When Bi3Sb5 [Cm] is calculated with PET-MAD-S 1.6 (machine-learned potential), the E_form is 0.00 eV/atom.

When 15R-ZnS [R3m] is calculated with PBE+D3(BJ) (remark: doubtful: it includes the strain energy of another functional's geometry), the E_form is -0.88 eV/atom. Measurements on ZnS (zincblende, F-43m) find a formation enthalpy of -205 kJ/mol (298 K).

We ran PBE on NbMoS3Se [P3m1] (remark: doubtful: it includes the strain energy of another functional's geometry) and found that its E_form is -0.92 eV/atom.

We ran r2SCAN+rVV10 on La4S3Te3 [R3m] and found that its E_form is -2.01 eV/atom.

We ran PBEsol on Sn4CdS5 [I-4m2] and found that its E_form is -0.22 eV/atom.

We ran SCAN on Fe2PI [P-6m2] (remark: doubtful: it includes the strain energy of another functional's geometry) and found that its E_form is 0.13 eV/atom.

We ran PBE on Hg2CrO4 [I4/mmm] and found that its E_form is -0.77 eV/atom.

When Hf4CN2 [I-4m2] is calculated with PET-OMat-S (machine-learned potential), the E_form is -1.37 eV/atom.

We ran SevenNet-l3i5 (machine-learned potential) on WMo2VS8 [Pm] (remark: doubtful: it includes the strain energy of another functional's geometry) and found that its E_form is -0.69 eV/atom.

We ran PBE on MnCo3 [P4/mmm] and found that its E_form is 0.08 eV/atom.

When WNbAl6 [P4/mmm] is calculated with PBE (remark: doubtful: it includes the strain energy of another functional's geometry), the E_form is -0.27 eV/atom.

When AuNiSe2 [Amm2] is calculated with SevenNet-0 (machine-learned potential), the E_form is -0.03 eV/atom.